Calculated properties

Cs2Cu2Cl3Br3 [Cm]
functional: PBE
calculated band-gap energy: 0.00 eV

BaSnS2 [P21/c]
functional: B3LYP
calculated band-gap energy: 2.86 eV
measured: band gap 2.4 eV (monoclinic)

Zn4S2SeTe [P3m1]
functional: PBE
calculated band-gap energy: 0.26 eV

Pb2HfSnO6 [P4mm]
functional: r2SCAN
calculated band-gap energy: 2.87 eV

GeSiO4 [Cmmm], -1.2% uniaxial strain along [001]
functional: GW (G0W0 from PBE)
calculated band-gap energy: 5.71 eV

SrAg2ZrTe4 [Cmm2]
functional: HSE06
calculated band-gap energy: 1.65 eV

silver lanthanum tungstate (LaAgW2O8) [C2/m], -2% equibiaxial strain in (001)
functional: HSE06@PBE
calculated band-gap energy: 4.63 eV

Cd5STe4 [R3m]
functional: HSE06
calculated band-gap energy: 1.10 eV